First-principles data

## (1 1 0) ordered Sn0.5Ge0.5O2 surface [I41md], 6.9 Å film
HSE06@PBE results
electron affinity χ: 5.95 eV

## lead tin sulfide Pb2SnS3 [P21/m], (0 1 0) surface plane, 6.3 Å film
TPSS results
electron affinity χ: 3.71 eV